Q: What does r²SCAN+rVV10 give for a neutral silver vacancy in AgBi6S9 (space group #12) (under silver-rich conditions) (remark: ends as Bi on Ag's site, 4.6 Å from a vacancy of Bi)?
A: The change of net moment is 0.0 μB.

Task: estimate the DFT-r2SCAN result for a neutral tin vacancy in Zr5ZnSn3 (space group #193) (under tin-rich conditions) (remark: ends as Zn on Sn's site beside a vacancy of Zn).
Answer: change of net moment 0.0 μB